First-principles data

Sc4AlSeS2 (P2/m)
functional: SevenNet-l3i5 (machine-learned potential)
shear modulus (Hill average): 35.43 GPa
Young's modulus (Hill average): 92.77 GPa
Poisson's ratio (Hill average): 0.309
longitudinal speed of sound in a polycrystal: 5.896 km/s
transverse speed of sound in a polycrystal: 3.100 km/s
elastic Debye temperature: 382.1 K